Simulation summary

Q: What does rev-vdW-DF2 give for the loss of one I atom from adsorbed AlClI to the Al/Ir-terminated IrAl(110) surface, leaving AlCl* and I* (remark: this method missed its lab check; DFT didn't follow the whole path)?
A: The forward activation barrier from the adsorbed reactant is 0.15 eV.

Task: estimate the optB88-vdW//r2SCAN+rVV10 result for the reaction O-[C3H9Si]* + HfCl4 → O-HfCl3* + [C3H9Si]Cl at a full inhibitor layer of (dimethylamino)trimethylsilane (bound by SiMe3(NMe2) + H* → SiC3H9* + C2H7N; 3.4 per nm²) on amorphous TiO2 with 4.1 OH per nm² (1.46 nm² cell) (remark: not checked against measurements; includes a rearrangement of the surface; one patch of a glass that a learned potential made).
Answer: reaction energy to the adsorbed products, relative to the separated reactants -1.26 eV